Computed values

Within r2SCAN molecular dynamics, one impact of a neutral 5 eV F atom on single free-standing layer of hexagonal BN (normal incidence, on a line 0.71 Å from B and 0.73 Å from N, both at the top, slab at 0 K, depth measured down from the highest host atom, negative above it) (remark: one trajectory, not a mean) is found to have a slab KE at t = 1.2 fs of 0.00 eV, a slab KE at t = 9.6 fs of 0.02 eV, a slab KE at t = 17.8 fs of 0.08 eV, a slab KE at t = 27.7 fs of 2.02 eV, a slab KE at t = 33.8 fs of 4.10 eV and a slab KE at t = 74.4 fs of 2.58 eV.
Within r2SCAN molecular dynamics, one impact of a neutral 5 eV F atom on (100)-oriented Si slab with a 2×1 reconstruction and every dimer atom singly terminated by F (normal incidence, aimed 0.1 Å from the highest Si atom, on a line passing 0.59 Å from an F 1.5 Å above the top and 0.10 Å from an Si at the top, slab at 0 K, depths below the host's highest atom, negative above it) (remark: the total energy wasn't well conserved; one trajectory, not a mean) is found to have a slab KE at t = 80.2 fs of 4.23 eV, a slab KE at t = 101.6 fs of 4.42 eV, a slab KE at t = 169.9 fs of 2.54 eV, a slab KE at t = 264 fs of 4.65 eV, a slab KE at t = 276.6 fs of 4.07 eV and a slab KE at t = 349.1 fs of 3.49 eV.